Within PBEsol, LiTlZrF6 in P312 (on the lattice of LiTlTiF6) is found to have a minimum optical phonon frequency ω_min at the Γ point (imaginary modes negative) of 56.50 cm^-1.
the Mg-Ni-Cu compound MgNiCu in Imma was studied in LDA, where its computed bandgap energy equals 0.00 eV.
K2EuCdBiSb in I212121 was studied in HSE06, where its total magnetic moment per atom equals 1.17 μB per atom.
Within MS-PBEl, the Au-Cu compound Au₃Cu in Cmmm is found to have an average DOS within approximately ±0.2 eV of the Fermi level of 0.300 states/eV per atom and an average band velocity magnitude at EF of 10.62 10⁵ m/s.